Simulation summary

vdW-DF2 run on VSSe [Cm], spins ferromagnetic finished: net magnetization = 0.31 μB per atom
PBEsol run on CuAgCdSiSe₂Te₂ [Ama2] finished: V/N = 26.0 A^3/atom